{"compound": "UBi₄Ca₄O₁₃", "space_group": "P4/m", "method": "r2SCAN+rVV10", "shear modulus [GPa]": 11, "Young's modulus [GPa]": 31}
{"compound": "ordered Na₀.₅Li₁.₅Mo₃Se₄", "space_group": "R-3", "method": "r²SCAN", "shear modulus [GPa]": 33, "Young's modulus [GPa]": 83}
{"compound": "WKO₃F", "space_group": "P2₁/m", "method": "r²SCAN", "shear modulus [GPa]": 17, "Young's modulus [GPa]": 46}
{"compound": "CuLuBaS₃", "space_group": "Cmcm", "method": "r²SCAN", "shear modulus [GPa]": 35, "Young's modulus [GPa]": 89}